Q: What does DFT (r2SCAN) give for Y3Au2Ga9 in Immm, #71?
A: The absorption of a small sphere in water (400 to 700 nm) is 11 μm²/μm³ and the absorption of a small sphere in water (700 to 1350 nm) is 4.2 μm²/μm³.

Q: What does DFT (r2SCAN) give for PdCu4Ag in Cmmm, #65?
A: The field gradient Vzz (Pd) is 0.98 ×10²¹ V/m², the field gradient's asymmetry (Pd) is 0.15, the quadrupole coupling size (Pd) is 15.7 MHz, the highest NQR line (Pd) is 4.69 MHz, the field gradient Vzz (Ag) is 3.95 ×10²¹ V/m² and the field gradient's asymmetry (Ag) is 0.01.

Q: What does r²SCAN+rVV10 give for ordered YSb0.2As0.8 in I4/m, #87?
A: The electrons per atom (filled shells, Y 4d) is 1.9, the electrons per atom (filled shells, Sb 5s) is 1.5, the band centre from the Fermi level (filled shells, Sb 5s) is -9.11 eV, the electrons per atom (filled shells, Sb 5p) is 3.9, the band centre from the Fermi level (filled shells, Sb 5p) is -2.15 eV and the electrons per atom (filled shells, As 4s) is 1.5.

Q: What does r²SCAN+rVV10 give for CsYIn2Br6 in R3?
A: The mean Bader charge (Cs) is 0.85 e, the mean Bader charge (Y) is 2.09 e, the mean Bader charge (In) is 0.74 e and the mean Bader charge (Br) is -0.74 e.

Task: estimate the DFT (r2SCAN) result for Ti3ZnC in Pm-3m, #221.
Answer: unscreened plasma energy of free electrons 3.45 eV, lowest plasmon 16.21 eV, sunlight absorbed by an opaque piece 49 %, daylight through a 10 nm film 17 % and mean interband ε2 from 800 to 2500 nm 13

Q: What does DFT (r2SCAN) give for Ti4CN2 in Cmcm, #63?
A: The interband ε2 (3 eV) is 11 and the interband ε2 (5 eV) is 8.6.

Q: What does DFT (r2SCAN) give for NbV2Ru in Fm-3m, #225?
A: The mean Bader basin volume (Nb) is 15.6 Å³, the mean Bader basin volume (V) is 10.7 Å³ and the mean Bader basin volume (Ru) is 20.1 Å³.

Q: What does r²SCAN+rVV10 give for C5H9Br4FeN2 in P21, #4?
A: The mean spins with what they induce (Fe) is 5 μB.

Task: estimate the r²SCAN+rVV10 result for Ba4GeSeBr2 in P2/m.
Answer: interband ε2 (3 eV) 2.7 and interband ε2 (5 eV) 4.2

Q: What does DFT (r2SCAN) give for NaPdHg in Imma, #74?
A: The unscreened plasma energy of free electrons is 5.11 eV, the least unscreened plasma energy over polarisations is 4.65 eV, the lowest plasmon is 7.02 eV, the plasmonic quality −ε1/ε2 at 633 nm is 0.63, the sunlight absorbed by an opaque piece is 36 % and the daylight through a 10 nm film is 35 %.

Q: What does DFT (r2SCAN) give for ZnAl2 in P-3m1, #164?
A: The interband ε2 (3 eV) is 8.8 and the interband ε2 (5 eV) is 1.5.

Task: estimate the r²SCAN+rVV10 result for Ba5H4S2 in R-3m, #166.
Answer: plasma frequency 1.22 eV, rms Fermi velocity 2.02 ×10⁵ m/s, resistivity times mean free path 85.4 ×10⁻¹⁶ Ω m², lowest plasma frequency 0.46 eV, highest plasma frequency 1.46 eV and resistivity times mean free path along best axis 63.1 ×10⁻¹⁶ Ω m²